{"formula": "Ru5NiGe3Si3", "sg": "Imm2", "case": "+2.4% [010] uniaxial strain", "xc": "PBEsol+SOC", "average DOS within approximately ±0.4 eV of the Fermi level [states/eV per atom]": 0.425}
{"formula": "WMoAl10", "sg": "P312", "case": "+2.25% shear strain between [11-20] and [1-100]", "xc": "PBE+rVV10L", "average DOS within approximately ±0.4 eV of the Fermi level [states/eV per atom]": 0.184}
{"formula": "HfZrO4", "sg": "Pc", "xc": "DFT-PBE", "volume per atom [Å³/atom]": 11}
{"formula": "ThRu2Ge2", "sg": "I4/mmm", "case": "+1.6% uniaxial strain along [110]", "xc": "DFT-PBEsol", "remark": "without LO-TO splitting", "top zone-centre optical mode [1/cm]": 288}
{"formula": "strontium aluminum niobium oxide SrAl2NbO6", "sg": "P4/mmm", "xc": "DFT-PBE", "volume per atom [Å³/atom]": 10}
{"formula": "BaSnO2Se", "sg": "P4/mmm", "xc": "MACE-MPA-0 (machine-learned potential)", "remark": "without LO-TO splitting", "top zone-centre optical mode [1/cm]": 321}
{"formula": "germanium(II) telluride", "case": "2D slab", "xc": "HSE06@PBE", "ionization potential [eV]": 4.3}
{"formula": "CdHgMg2Se4", "sg": "Pmm2", "xc": "RPBE", "E_f [eV per atom]": -0.8}